Computed values

Calculations on ThSi2-type ytterbium disilicide (107) with r2SCAN+rVV10 yield a work function of 4.3 eV.
With PBE, we obtain for the (210) surface of PtZn (Pm-3m) a work function of 4.6 eV.
Calculations on Ba2NiSi (P-6m2) with r2SCAN yield a magnetic moment of 0.1 μB per atom.
With r2SCAN+rVV10, we obtain for Cs2SnO2 (Pnma) a magnetic moment of 0.0 μB per atom.